Calculated properties

PBEsol predicts that BaTi2InO6 in Cm has a ΔE$_{f}$ of -2.65 eV/atom.
HSE06 predicts that hexagonal Ru$_{3}$Zr$_{3}$Si$_{2}$Ge in P$\bar{6}$2c (remark: doubtful: it includes the strain energy of another functional's geometry) has a relative energy taking the P$\bar{6}$2m atomic ordering with 50% unlike-species pairs as zero of -54.64 meV/atom.